Al2SnSi3O11 [P1, no. 1]
functional: SevenNet-l3i5+D3(BJ) (machine-learned potential)
remark: doubtful: the cell and its end members may not have kept one structure
mixing enthalpy with respect to P-1 Al2Si4O11 and P-1 Al2Sn4O11: 49.43 meV atom⁻¹